Computed values

[r²SCAN+SOC] (101) Ga4 Ir5 Ru1 surface (P4/mmm, No. 123), 11.2 Å film: density of states within about 0.2 eV of the Fermi level = 0.565 states/eV per atom
[r2SCAN meta-GGA] Sn2HgBi2 (P4/mbm): density of states within about 0.2 eV of the Fermi level = 0.438 states/eV per atom
[rev-vdW-DF2] (101) Ag2 Ca3 Zn1 surface (P4/mmm, No. 123), 13.8 Å film: density of states within about 0.2 eV of the Fermi level = 0.674 states/eV per atom
[r2SCAN meta-GGA] Ge2 Pd7 Sc1 (I4/mmm, No. 139): density of states within about 0.2 eV of the Fermi level = 0.315 states/eV per atom
[mBEEF] (100) Ca1 Ni1 Sb2 surface (P4/nmm, No. 129), 4.3 Å film (remark: doubtful): density of states within about 0.2 eV of the Fermi level = 0.597 states/eV per atom
[SOGGA] (100) Al1 Au2 surface (Pnma, No. 62), 13.6 Å film (remark: doubtful): density of states within about 0.2 eV of the Fermi level = 0.275 states/eV per atom
[r²SCAN+SOC] Ag7 Cu3 (P4mm, No. 99): density of states within about 0.2 eV of the Fermi level = 0.267 states/eV per atom
[r²SCAN+rVV10] Si1 Ta1 Te1 (P4/nmm, No. 129), 2D form, 1 layer: density of states within about 0.2 eV of the Fermi level = 0.403 states/eV per atom
[GAM] Ge1 Zr2, (100)-oriented film, about 8 Å thick, with Sn for the outermost Ge: density of states within about 0.2 eV of the Fermi level = 1.173 states/eV per atom
[DFT (PBEsol)] (110) Au4 Bi3 Sn2 surface (C2/m, No. 12), 7.9 Å film: density of states within about 0.2 eV of the Fermi level = 0.369 states/eV per atom
[r2SCAN meta-GGA] TaPt2Si3, (010) film, about 9 Å thick (on the ordered crystal's own axes): density of states within about 0.2 eV of the Fermi level = 0.377 states/eV per atom
[r2SCAN meta-GGA] Si6 Ta1 V1 W1 (Fmm2, No. 42): density of states within about 0.2 eV of the Fermi level = 0.284 states/eV per atom
[r2SCAN meta-GGA] Fe3 Ni5 (R3m, No. 160): density of states within about 0.2 eV of the Fermi level = 1.012 states/eV per atom, spin polarisation near the Fermi level = -72.73 %, largest spin moment on one atom = 2.908 μB
[r2SCAN meta-GGA] Co3 Fe1 Sc2, (10-10)-oriented film, about 8 Å thick (on the ordered crystal's own axes), with Nb for the outermost Sc: density of states within about 0.2 eV of the Fermi level = 1.035 states/eV per atom, spin polarisation near the Fermi level = -34.56 %, largest spin moment on one atom = 2.716 μB
[HSE03] SrMgZn (P4/nmm), (100) surface, 9.0 Å film (remark: doubtful): density of states within about 0.2 eV of the Fermi level = 0.698 states/eV per atom
[optPBE-vdW] (0001) Ag1 Pt4 surface (R-3m, No. 166), 11.6 Å film: density of states within about 0.2 eV of the Fermi level = 1.748 states/eV per atom
[DFT (PBEsol)] IrCo4Al5 (Cmmm), (100) surface, 8.1 Å film: density of states within about 0.2 eV of the Fermi level = 0.708 states/eV per atom
[DFT (PBEsol)] W2MoGe2Si4 (I4mm), (110) surface, 9.1 Å film: density of states within about 0.2 eV of the Fermi level = 0.565 states/eV per atom
[HSE06 hybrid DFT] Sn2 Te3 (R-3m, No. 166), 2D form, 2 layers (remark: doubtful): density of states within about 0.2 eV of the Fermi level = 0.440 states/eV per atom
[r2SCAN meta-GGA] UCoGe (Pnma), (010) surface, 4.3 Å film: density of states within about 0.2 eV of the Fermi level = 0.682 states/eV per atom, spin polarisation near the Fermi level = -3.41 %, largest spin moment on one atom = 0.184 μB
[HSE06 hybrid DFT] (001) Nb2 O6 Sc1 surface (P21/c, No. 14), 8.5 Å film: density of states within about 0.2 eV of the Fermi level = 0.122 states/eV per atom
[DFT (PBEsol)] SrMgAu2Ga2 (P-3m1), (10-10) surface, 11.6 Å film (remark: doubtful): density of states within about 0.2 eV of the Fermi level = 0.517 states/eV per atom
[DFT-LDA] (10-11) Pt3 Zn2 surface (R-3m, No. 166), 7.3 Å film: density of states within about 0.2 eV of the Fermi level = 0.576 states/eV per atom
[DFT (PBEsol)] (010) Nb5 Ni1 surface (Cmmm, No. 65), 13.2 Å film: density of states within about 0.2 eV of the Fermi level = 1.184 states/eV per atom